PBEsol on HSE06 geometries predicts that a pair made of a substitutional beryllium impurity at the silicon site and a substitutional aluminum impurity at the silicon site in 4H-carborundum (4H polytype, charge -1, spin 1, on the hexagonal site of Si and the hexagonal site of Si, about C1 symmetry, nucleus: Be with 3 C at 1.78 to 1.90 Å, part of the defect, 2.19 Å from the atom with the most spin) (remark: the ground state is unsure; the sign means little, as η is near 1) has a beryllium-9 nuclear quadrupole coupling constant (NQCC) of -1.07 MHz.